zirconium nitride in No. 225, (111) biaxial tension, equal in-plane strains, zero out-of-plane normal stress | PBEsol (remark: past the first instability in r2SCAN) | mean in-plane true stress (at 12% biaxial strain): 40.4 GPa | mean in-plane true stress (at 14% biaxial strain): 43.8 GPa | mean in-plane true stress (at 16% biaxial strain): 45.8 GPa | mean in-plane true stress (at 17% biaxial strain): 46.1 GPa | mean in-plane true stress (at 18% biaxial strain): 45.9 GPa | mean in-plane true stress (at 18.5% biaxial strain): 44.8 GPa
aluminum arsenide in No. 216, (111) biaxial tension, equal in-plane strains, zero out-of-plane normal stress | RPBE | mean in-plane true stress (at 24% biaxial strain): 11.7 GPa | mean in-plane true stress (at 26% biaxial strain): 11.4 GPa